Calculations on the reaction [Ru(SO$_{4}$)(H$_{2}$O)$_{5}$](aq) ⇌ [Ru(SO$_{4}$)(OH)(H$_{2}$O)$_{4}$]⁻(aq) + H⁺(aq) (ligand, in any protonation state: sulfate) with ωB97M-V/SMD//B3LYP-D4 with no outer waters and a literature proton hydration energy (remark: this method missed its lab check; the method's mean absolute error on like measurements is 4.1 log units; a structure keeps a stray imaginary mode) yield a pK_a at 25 °C of 11.2 and a standard Gibbs energy of reaction (Δ$_{r}$G°) at 25 °C of 64.0 kJ/mol.

Calculations on the gas-phase protolysis BCl(OH)2 + H2O → B(OH)3 + HCl with PW6B95-D3(BJ)//ωB97X-D3(BJ) (remark: the same calculation in ωB97M-V missed its lab check on activation energies) yield a ΔH‡ (298 K, singlet path, vs. separated reactants) of 47.7 kJ/mol.

Calculations on an In atom (neighbours O at 2.10, 2.12, 2.15, 2.29 and 2.58 Å; H at 1.99 Å; nearest metal In at 3.25 Å; 1.99 Å from the defect) at interstitial H (charge -1; as H on metal; nearest metals In at 2.0 Å, In at 2.1 Å, In at 2.8 Å, In at 3.0 Å and Zn at 3.0 Å) in amorphous indium-zinc oxide (2:1 In:Zn) with LAK on r²SCAN geometries (remark: such values missed their lab check, which had only other elements; a learned potential made the glass; usually not the lowest form at this charge; includes a lasting rearrangement of the glass) yield a ¹¹⁵In quadrupolar coupling constant C_Q of 234 MHz and an asymmetry η$_{Q}$ of the quadrupole coupling tensor of 0.47.

Calculations on a W-on-Bi substitution (W$_\text{Bi}$) in rhombohedral Bi$_{2}$Te$_{3}$ (#166) with hybrid DFT (HSE06) (remark: a further charge may be stable; this method missed its lab check) yield a lowest charge state that is stable of 0.00 e.

With rev-vdW-DF2, we obtain for the band of the W-F stretch of F bonded to W (one mode per cell) at the reacting site after the step WF4* → WF3* + F* (earlier: WF6 dissociates at its bond to F, then the fragment gives F to the face) on clean Ru(0001) surface (lateral cell size 1.0 nm²) (remark: such values missed their lab check in r2SCAN+rVV10; the product may have lower forms) a harmonic frequency of 622 cm⁻¹.

Calculations on N_O in the TiN(001)/m-HfO$_{2}$(010)/TiN(001) stack with 7.5 excess O per nm² (in the m-HfO$_{2}$ dielectric, 7.4 Å from the terminating plane of the electrode at interface 1, first shell of 3 Hf, density per area 9.4×10¹³ cm⁻²) with hybrid DFT (HSE06) (remark: one site in one model) yield a charge state at the electrode Fermi level of -1 e, a number of electrons donated to the metal gate by the defect, Bader partitioning of -0.38, a closest-neighbor bond length of the N atom, to Hf of 1.990 angstrom and a Bader charge of the N atom of -1.70 e.

With transition-state theory on PBEsol with r²SCAN+rVV10's prefactor, we obtain for a single Ir adatom on the Ag(100) surface (remark: the same calculation in r2SCAN+rVV10 missed its lab check on barriers; functionals disagree on its spin) a surface-diffusion hop rate per path, lowest-barrier direction, 25 °C of 8.3e-11 s⁻¹, a surface-diffusion hop rate per path, lowest-barrier direction, 100 °C of 2.9e-06 s⁻¹, a surface-diffusion hop rate per path, lowest-barrier direction, 250 °C of 0.44 s⁻¹ and a surface-diffusion hop rate per path, lowest-barrier direction, 400 °C of 330 s⁻¹.

Calculations on an antiparallel CdI$_{2}$-type PbCl$_{2}$ bilayer, AbC AcB → AbC BaC interlayer sliding (site order: bottom to top, uppercase = anion) with DFT-LDA (remark: not checked against measurements) yield a lattice const. (fixed to the 1L value) of 4.221 angstrom, a change in the electrostatic potential step (top vacuum minus bottom vacuum) of 226.4 mV, a switchable out-of-plane polarization P_2D (half the absolute change in dipole per area) of 1.002 pC/m, a barrier height along the sliding path of 28.94 meV per unit cell, a sliding energy barrier per unit area of 1.876 meV Å⁻² and a maximum lateral force per unit area during interlayer sliding of 411 MPa.

With ωB97M-V/C-PCM//B3LYP-D4, we obtain for the aqueous cleavage of the Si-O bond of Si(CH3)2(OH)-OSi(OH)3 (a cluster model of a low-k organosilicate) by water (helped by NH3) (3 further explicit waters, etchant at 1 mol/L, associative path) (remark: this method missed its lab check) a Gibbs free energy of association of the separated reactants into the reactant complex at 25 °C of 10.6 kJ/mol, a G(adduct intermediate) − G(separated reactants) at 25 °C of 70.7 kJ/mol, a Gibbs free energy of TS2 (Si–O bond cleavage) relative to the separated reactants at 25 °C of 92.7 kJ/mol and a relative free energy of the product complex (PC) at 25 °C, with the sum of the isolated reactants set to zero of 34.4 kJ/mol.

Calculations on one Ti atom on free-standing monolayer 1H-MoTe2 with one Te vacancy in the upper face with RPBE on r²SCAN+rVV10 geometries (remark: not checked against measurements; from below, a trap on the path costs more to leave; leaving the opening costs more) yield an E$_{b}$(top→bottom) through the sheet, referenced to the landing site of 3.67 eV and a bottom-to-top penetration barrier (E$_{b}$) from the as-landed adsorbed state of 0.33 eV.

With hybrid DFT (HSE06), we obtain for the Hf-Cu pair (Hf$_\text{Si}$–Cu$_\text{i}$) in α-quartz SiO$_{2}$ (charge 0, spin 1/2, about C1 symmetry, nucleus: O with 2 Si at 1.63 to 1.64 Å and 1 Cu at 2.14 Å, 2.14 Å from the atom with the most spin) (remark: this charge is never the stable one) an isotropic hyperfine parameter a for ¹⁷O of -27.5 MHz, an A$_{dip}$(¹⁷O) (A∥ = A$_{iso}$ + 2A_dip) of -2.23 MHz, a ¹⁷O C$_{Q}$ of -5.19 MHz, an asymmetry of the EFG tensor of 0.62, a spin-up minus spin-down electron count in the atom's Voronoi cell of 0.019 electrons and a local s-channel spin population (PAW-sphere projection) of 0.003 electrons.

With DFT (r2SCAN), we obtain for Be:ZrO$_{2}$ in the antipolar Pbca phase, 3.12 cation% Be, with compensating V_O on 1.56% of O sites (ε$_{xx}$ = ε$_{yy}$ = -2% referred to the polar phase's (111) plane, this phase's own lowest-energy orientation, one SQS realization, Zr$_{31}$BeO$_{63}$) (remark: not checked against measurements) a smallest pseudocubic lattice constant of 5.024 angstrom, a pseudocubic lattice parameter b$_{pc}$, with a$_{pc}$ ≤ b$_{pc}$ ≤ c$_{pc}$ of 5.075 angstrom and a longest pseudocubic lattice parameter of 5.237 angstrom.

With DD-r²SCAN, we obtain for Bi on Ga's site in beta-Ga2O3 (C2/m) (on the Ga site with 6 O neighbours at a mean 2.00 Å, net spin 1 μB at charge +1 and 0 μB at charge 0) a mass-weighted displacement ΔQ between charge states +1 and 0 of 1.87 amu^½ Å and a largest shift in atomic position between the relaxed +1 and 0 charge states of 0.13 angstrom.

With r²SCAN+rVV10//rev-vdW-DF2, we obtain for NH$_{2}$NH on the (321) surface of molybdenum precovered with 10.8 fluorine atoms per nm² (simulation cell of 1.11 nm² in the surface plane) (remark: the same calculation in rev-vdW-DF2 missed its lab check on clean surfaces) a formation energy referenced to gas-phase NH$_{3}$ and H$_{2}$ of 0.50 eV and a weakening of adsorption relative to the clean surface (positive if weaker) of 0.85 eV.

With DD-r²SCAN + one-dimensional multiphonon theory with HSE06 coupling, we obtain for Sn on Hf's site next to Ta on Hf's site in monoclinic HfO2 (P21/c) (net spin 1 μB at charge -2 and 2 μB at charge -3) (remark: the pair isn't bound at some charges; depends on where the coupling is taken; such values missed their lab check badly, and real capture can be far faster) an electron capture cross section by direct multiphonon emission at 300 K for the defect in charge state -2 of 8.9e-20 cm².

With harmonic transition-state theory on rev-vdW-DF2, we obtain for the reaction Pt(CH3)3(Cp)* → Pt(cyclo[CCHCHCHCH])(CH3)3* + H* on Si-terminated PtSi(011) (axes b < a < c) precovered with 5.7 I per nm² (1.58 nm² cell) (remark: this method missed its lab check on clean surfaces' barriers; the layer rearranges into a higher form than its reference, and a lower one may exist; may be too fast, as any rise to the separated fragments isn't counted) a log10 of the reactive uptake coefficient at 300 °C, excluding site blocking by the layer of -18.5.

With DFT-LDA, we obtain for a rutile cell of 16 TiO$_{2}$ formula units in which 2 Sc and 1 Mo occupy Ti sites (lowest-total-energy arrangement found, relaxed lattice and positions, Fmm2, b ≥ a in ideal rutile axes, uniform single domain at 0 K, cell held fixed) (remark: the same calculation in r2SCAN+rVV10 missed its lab check; the rutile cell can't hold a distortion that may lower it; functionals disagree over twofold along one direction; functionals give different space groups; the cell is polar, so this may be a frozen ferroelectric's response; undoped rutile TiO2 comes out much too soft) a lowest eigenvalue of ε(0) of 315, an intermediate principal value of the static permittivity tensor of 397 and a highest principal value of the static permittivity tensor of 477.

Calculations on Sn diffusion along the Σ5 (310)[001] symmetric tilt grain boundary in fcc Rh with DFT (r2SCAN) (remark: this method missed its lab check; may depend on the cell's width) yield an activation enthalpy of diffusion in the [1$\bar{3}$0] direction, including any defect formation enthalpy of 1.87 eV, an activation energy in the easiest direction minus the bulk value of -1.55 eV and an E$_{a}$,gb(min) − E$_{a}$,bulk + ΔE$_{seg}$ of -2.07 eV.

With HSE06 on r²SCAN geometries, we obtain for an O atom (bonded to 3 In and 1 Zn; 3.41 Å from the defect) at interstitial H (charge -1; as H on metal; nearest metals In at 1.8 Å, In at 1.9 Å, In at 2.8 Å, Ga at 3.1 Å and In at 3.5 Å) in amorphous InGaZnO_x (In/Ga/Zn molar ratio 5/1/6) (remark: such values missed their lab check; a learned potential made the glass; usually not the lowest form at this charge; includes a lasting rearrangement of the glass) a ¹⁷O quadrupole coupling constant (C_Q) of -2.30 MHz.

With LAK on r²SCAN geometries, we obtain for P6_3mc InN with a substitutional Sn_In concentration of 4.5×10²⁰ cm⁻³ (1.39% of In sites) (periodic neutral impurities, r2SCAN lattice of the undoped host, spin-orbit coupling neglected) (remark: the same calculation in HSE06 missed its lab check) a calculated change in E$_{g}$ with doping (host-like valence edge to host-like conduction edge) of -0.018 eV.

Calculations on an O atom (neighbours Ga at 1.81 Å (which has 4 O), Zn at 1.95 Å (5 O), Zn at 2.06 Å (4 O); 2.44 Å from the defect) at an O vacancy with one H 2.9 Å away (charge -1; as H on metal; the missing O was bonded to 3 Ga; the metals nearest to the vacant site are Ga at 1.6 Å, Ga at 1.6 Å, Ga at 2.1 Å, Ga at 3.4 Å and Ga at 3.4 Å) in amorphous gallium-zinc oxide (5:1 Ga:Zn) with HSE06 on r²SCAN geometries (remark: such values missed their lab check; a learned potential made the glass; metals trap two of the electrons) yield a ¹⁷O quadrupole coupling constant (C_Q) of 4.52 MHz and an asymmetry η$_{Q}$ of the quadrupole coupling tensor of 0.69.

Calculations on antimony in place of an tungsten atom in amorphous W$_{50}$Si$_{20}$N$_{30}$ (mean of the per-site values) with RPBE on r²SCAN geometries (remark: not checked against measurements; a learned potential made the glass; only 1 site gave a value; sites were chosen for an easy hop of the host's atom) yield a barrier to jump into a neighbouring W vacancy of 1.07 eV.

Calculations on an O atom (bonded to Ru, and to As and Ga of the surface) of intact adsorbed RuO4 on bare, unpassivated (110) GaAs (adsorbed at a surface density of 0.74 × 10¹⁴ per cm²) with PBEsol ΔSCF on r²SCAN+rVV10 geometries (remark: its lab check passed, but had no case like this; partly dissociated, with a bond stretched by over 18%; a bond of the surface opens; less sure, as electrons probably drifted into a level that the hole pulls down) yield an O 1s BE (vs. E$_{vac}$ of the adsorbate-free surface, one-point calibration to experiment) of 536.00 eV.

With binary-encounter-Bethe (BEB) theory on G0W0 levels//ωB97X-D3(BJ), we obtain for gaseous AsPhCl2 (name: dichloro(phenyl)arsine) (remark: not checked against measurements) a σ$_{ion}$ (total, electron impact, 70 eV) of 24.4 Å², a σ$_{ion}$ (total, electron impact, 100 eV) of 23.4 Å², a σ$_{ion}$ (total, electron impact, 200 eV) of 18.0 Å², a σ$_{ion}$ (total, electron impact, 500 eV) of 10.4 Å² and a σ$_{ion}$ (total, electron impact, 1000 eV) of 6.22 Å².